Computed values

compound, case, method, energy difference ΔE between the second-lowest and lowest electronic configurations found at a separation of 0.9 Å [eV], energy difference ΔE between the second-lowest and lowest electronic configurations found at a separation of 1 Å [eV]
isolated neutral H–Si atom pair, minimum-energy electronic state among those found, scalar-relativistic r2SCAN, 0.88, 0.99